Calculations on SrO in No. 194 (biaxial ε∥ = -1%, (11-20) plane) with HSE06+BSE yield a reflectance at 589 nm of 12.58 % and a refractive index at 589 nm of 2.099. In experiments on unstrained SrO (rock-salt, Fm-3m), the refractive index is 1.87 (at 589 nm).